Computed values

Q: What does rev-vdW-DF2+SOC give for a free-standing 2D crystal of H$_{2}$CoO$_{2}$ (++− spin pattern)?
A: The electronic DOS in a window of about ±0.4 eV centered on the Fermi energy is 0.679 states/eV per atom, the maximum spin magnetic moment on a single atom is 2.489 Bohr magnetons, the maximum absolute local orbital moment is 0.356 Bohr magnetons and the total energy relative to the calculation initialised with parallel magnetic moments is 38.68 meV per Co atom.

Task: estimate the r²SCAN result for CuUKS$_{3}$ (Cmcm, no. 63) (ε = +1.5% along [001], all other strain components zero).
Answer: electronic DOS in a window of about ±0.4 eV centered on the Fermi energy 0.316 states/eV per atom, DOS spin polarization near E$_{F}$ 99.99 % and maximum spin magnetic moment on a single atom 2.081 Bohr magnetons

Task: estimate the PBEsol result for AlZn$_{3}$La$_{12}$ (P4/mmm, no. 123).
Answer: electronic DOS in a window of about ±0.4 eV centered on the Fermi energy 1.222 states/eV per atom

Task: estimate the vdW-DF-C09 result for Au$_{2}$ZnRh$_{2}$Y$_{3}$ (Ama2, no. 40) (sheared by +4.5% between the [100] and [001] axes).
Answer: electronic DOS in a window of about ±0.4 eV centered on the Fermi energy 0.594 states/eV per atom

Q: What does AM05 give for Si$_{3}$GeSn$_{2}$ (P3m1, no. 156) ((0001) in-plane biaxial strain of -3%, no out-of-plane cell relaxation)?
A: The electronic DOS in a window of about ±0.4 eV centered on the Fermi energy is 0.187 states/eV per atom.

Task: estimate the PBEsol result for Zr4Ir4Si3Ge (Pm) (-4.5% uniaxial strain along [100]).
Answer: electronic DOS in a window of about ±0.4 eV centered on the Fermi energy 0.547 states/eV per atom, strain energy 27.43 meV atom⁻¹ and σ (uniaxial, tension positive) -12.24 GPa

Task: estimate the AM05 result for In$_{8}$Cu$_{2}$AuAg (I4/mmm, no. 139).
Answer: electronic DOS in a window of about ±0.4 eV centered on the Fermi energy 0.353 states/eV per atom

Q: What does LDA give for ReTa$_{3}$S$_{8}$ (P$\bar{6}$m2, no. 187)?
A: The electronic DOS in a window of about ±0.4 eV centered on the Fermi energy is 0.610 states/eV per atom.

Task: estimate the r2SCAN+rVV10 result for SnGa$_{5}$Sr$_{5}$ (P$\bar{6}$m2, no. 187).
Answer: electronic DOS in a window of about ±0.4 eV centered on the Fermi energy 0.334 states/eV per atom

Q: What does PBEsol+SOC give for TaCo6Ti5 (Cmmm)?
A: The electronic DOS in a window of about ±0.4 eV centered on the Fermi energy is 1.221 states/eV per atom, the maximum spin magnetic moment on a single atom is 0.715 Bohr magnetons and the maximum absolute local orbital moment is 0.041 Bohr magnetons.

Task: estimate the LAK result for HfTi2PdNi3P4 (Pm).
Answer: electronic DOS in a window of about ±0.4 eV centered on the Fermi energy 0.320 states/eV per atom

Q: What does r2SCAN+rVV10 give for ZrHf$_{4}$Se$_{8}$Te$_{2}$ (P3m1, no. 156) (at 4 GPa)?
A: The electronic DOS in a window of about ±0.4 eV centered on the Fermi energy is 0.165 states/eV per atom.